Computed values

formula	system	method	remark	¹⁷O quadrupole coupling constant (C_Q) [MHz]	EFG tensor asymmetry
low-density a-InGaZnO4 (ρ = 5.53 g/cm³)	O atom (bonded to 2 In and 1 Zn; 3.06 Å from the defect) at an O vacancy (charge 0; the missing O was bonded to 3 In and 1 Zn; nearest metals In at 1.7 Å, Zn at 2.0 Å, In at 2.5 Å, In at 2.9 Å and In at 2.9 Å)	r²SCAN	such values missed their lab check; a learned potential made the glass	5.35	0.23